Y3ScO6 [R-3] by TPSSh → computed band gap 5.7 eV
Zr3ScPt4Pd8 [I4/mmm] by HSE06 → volume 16 Å³ per atom